DFT results

We ran HSE06 on tetragonal Ga2TeSe4 (I4/m, #87) (+2% [001] uniaxial strain, lateral dimensions fixed) and found that its me* is 0.25 m_0.
When orthorhombic In4NSb3 (I222, #23) is calculated with PBEsol, the volume per atom is 24 Å3/atom.
When Cd2YPt (Cmcm) is calculated with r2SCAN, the formation energy from the elements is -0.7 eV atom⁻¹.
When trigonal intermetallic AuCu3Sn4 (P-3m1, #164) (+1% strain applied along the [11-20] axis) is calculated with r2SCAN, the DOS within ~0.2 eV of EF is 0.312 states/eV per atom, the strain energy is 0.228 meV atom⁻¹ and the uniaxial stress σ (positive in tension) is 0.553 GPa.
We ran rigid-ion Morse (force field) on rhombohedral nickel titanium trioxide (R32, #155) (ordering with R32 symmetry, 88% of pairs unlike) (remark: not the ground state) and found that its VRH shear modulus G is 97.00 GPa, its VRH Young's modulus is 250.4 GPa, its highest Gamma-point phonon wavenumber of the calculated cell is 806.5 cm^-1, its energy per atom referenced to the R-3-ordered phase with 25% unlike pairs is -13.46 meV atom⁻¹, its Poisson's ratio (Hill) is 0.291 and its polycrystalline longitudinal sound velocity is 8.095 km/s.
We ran SevenNet-0 (machine-learned potential) on tetragonal titanium zirconium oxide Ti2Zr2O (P4/mmm, #123) (in the Hf2Zr2O lattice) and found that its VRH shear modulus G is 27.24 GPa, its VRH Young's modulus is 71.94 GPa, its C11 is 187.0 GPa, its C12 is 76.67 GPa, its C13 is 67.06 GPa and its C33 is 47.94 GPa.
We ran LDA on monoclinic barium indium gallium oxide Ba2InGaO5 (Cm, #8) ((001) biaxial strain, ε = +0.5%) and found that its orientationally averaged effective hole mass (harmonic average) is 3.412 m_0.
As measured, unstrained Fe2O3 (γ, Fd-3m) has a saturation moment per atom of 0.46 μB (extrapolated to 0 K). When Rh2O3(II)-type Fe2O3 (Pbcn) (-1.5% biaxial strain in the (100) plane) is calculated with PBEsol, the net magnetic moment μ is 0.4 μB per atom.
We ran AM05 on orthorhombic barium cobalt copper silicide Ba4CoCuSi6 (Fmm2, #42) and found that its calculated Eg is 0.0 eV.
When monoclinic intermetallic Hf5Ti3W6 (Pm, #6) is calculated with r2SCAN, the formation energy from the elements is 0.1 eV atom⁻¹.
We ran HSE06 on monoclinic scandium manganese fluoride ScMnF5 (C2/c, #15) and found that its calculated Eg is 5.5 eV.
When cubic intermetallic TaMn2Ga (Fm-3m, #225) is calculated with r²SCAN+rVV10, the net magnetic moment μ is 1.2 μB per atom.